First-principles data

formula  system  functional  remark  log10 of the net rate per site in s⁻¹ at 250 °C, ignoring competing reactions  log10 of the net rate per site in s⁻¹ at 400 °C, ignoring competing reactions  log10 of the net rate per site in s⁻¹ at 550 °C, ignoring competing reactions
a-SiO$_{2}$ slab with 4.1 surface OH per nm²  reaction [C2H3O2]* + MoOF4 → F* + [C2H3O2]MoOF3 at a full inhibitor layer of acetic acid (bound by AcOH + OH* → C2H3O2* + H2O; 3.4 per nm²), less one molecule per cell,, 1.45 nm² cell, gas at 10 Pa  transition-state theory on rev-vdW-DF2//r2SCAN+rVV10  not checked against measurements; from a constrained structure, not a true saddle; one patch of a glass that a learned potential made; the slab has a lower form; with estimated vibrations  1.1  0.7  0.4